Simulation summary

tetragonal Ta<sub>4</sub>Pt<sub>5</sub>Zn (P4/mmm) | r2SCAN+SOC (remark: doubtful: it includes the strain energy of another functional's geometry) | ΔH<sub>f</sub> -0.67 eV per atom
Zr4GaSnC2 (P-6m2) | HSE06 (remark: doubtful: it includes the strain energy of another functional's geometry) | ΔH<sub>f</sub> -0.91 eV per atom
BaSr3Sb4H4 (P1) | PET-OMat-S (machine-learned potential) | ΔH<sub>f</sub> -0.61 eV per atom
tetragonal ordered Hf<sub>0.2</sub>Zr<sub>0.2</sub>Ti<sub>0.6</sub>N (I4mm) | r2SCAN+SOC (remark: doubtful: it includes the strain energy of another functional's geometry) | ΔH<sub>f</sub> -1.89 eV per atom
tetragonal La<sub>3</sub>Zn<sub>2</sub>Al (P4/mmm) | BEEF-vdW (remark: doubtful: it includes the strain energy of another functional's geometry) | ΔH<sub>f</sub> -0.35 eV per atom
Hf2Ti4SiGeO16 (Immm) | r2SCAN | ΔH<sub>f</sub> -3.19 eV per atom
tetragonal Fe<sub>3</sub>Pt (I4/mmm) | PBEsol | ΔH<sub>f</sub> -0.03 eV per atom
tetragonal Cs<sub>2</sub>TeCl<sub>4</sub>Br<sub>2</sub> (I4/mmm) | LDA (remark: doubtful: it includes the strain energy of another functional's geometry) | ΔH<sub>f</sub> -1.54 eV per atom
La2Pd6In (P-3m1) | PET-MAD-S 1.6 (machine-learned potential) | ΔH<sub>f</sub> -0.78 eV per atom
triclinic YScCuS<sub>2</sub>Te<sub>2</sub>O<sub>14</sub> (P1) | r2SCAN | ΔH<sub>f</sub> -1.99 eV per atom
Sr2La4Sn3O2 (I4/mmm) | vdW-DF-C09 (remark: doubtful: it includes the strain energy of another functional's geometry) | ΔH<sub>f</sub> -1.60 eV per atom
Be2Ge2PAs3 (C2) | r2SCAN+D3(BJ)-ATM (remark: doubtful: it includes the strain energy of another functional's geometry) | ΔH<sub>f</sub> -0.26 eV per atom
rhombohedral ordered ZnSe<sub>0.6</sub>Te<sub>0.4</sub> (R3m) | PET-OMat-S+D3(BJ) (machine-learned potential) | ΔH<sub>f</sub> -0.53 eV per atom
orthorhombic ordered Hf<sub>0.5</sub>Zr<sub>1.5</sub>Ti<sub>2</sub>Al<sub>3</sub> (Imm2) | r2SCAN | ΔH<sub>f</sub> -0.47 eV per atom
orthorhombic RhPt<sub>2</sub>B (Pmmn) | WC (remark: doubtful: it includes the strain energy of another functional's geometry) | ΔH<sub>f</sub> -0.18 eV per atom
hexagonal Zr<sub>6</sub>Ga<sub>2</sub>Al (P-62m) | PET-OMAD-S (machine-learned potential) | ΔH<sub>f</sub> -0.39 eV per atom
hexagonal CaBSi (P-6m2) | LDA | ΔH<sub>f</sub> -0.42 eV per atom
MgZr2Mo (P4/mmm) | r2SCAN | ΔH<sub>f</sub> -0.02 eV per atom
orthorhombic HfRh<sub>6</sub>Al<sub>5</sub> (Cmmm) | PBEsol | ΔH<sub>f</sub> -1.05 eV per atom
InAlBP3 (P3m1) | r2SCAN+D4 (remark: doubtful: it includes the strain energy of another functional's geometry) | ΔH<sub>f</sub> -0.18 eV per atom
orthorhombic Sr<sub>2</sub>Ir<sub>2</sub>CuSi<sub>3</sub> (Amm2) | r2SCAN | ΔH<sub>f</sub> -0.72 eV per atom
triclinic Ge<sub>3</sub>PO<sub>4</sub>F<sub>3</sub> (P1) | LDA (remark: doubtful: it includes the strain energy of another functional's geometry) | ΔH<sub>f</sub> -2.10 eV per atom
Ti2V2CN3 (R-3m) | HSE06 (remark: doubtful: it includes the strain energy of another functional's geometry) | ΔH<sub>f</sub> -1.22 eV per atom
BaHfF6 (Cmme) | LDA (remark: doubtful: it includes the strain energy of another functional's geometry) | ΔH<sub>f</sub> -4.14 eV per atom